compound & space group & case & method & strain energy Es [meV atom⁻¹] & average in-plane stress (σxx + σyy)/2 (tensile > 0) [GPa] \\
\hline
HfSnTe₄ & I4̄ & +1.2% biaxial strain parallel to (001) & CHGNet 0.3.0 (machine-learned potential) & 0.465 & 0.137 \\